r2SCAN+rVV10//rev-vdW-DF2 run on C2H5 adsorbed on Ru(0001) precovered with 5.9 CH3 per nm², 1.02 nm² cell (remark: the same calculation in rev-vdW-DF2 missed its lab check on clean surfaces) finished: formation energy referenced to gas-phase CH4 and H2 = 1.20 eV, change in adsorbate binding energy from the clean surface (positive = weakened, negative = strengthened) = 0.48 eV